1. FeRh4Ge2 (R-3m): DFT-r2SCAN formation energy -0.46 eV/atom
2. Heusler GdCu2In: DFT-r2SCAN log moment slope with log volume 0.03, hydrostatic bulk modulus 91.2 GPa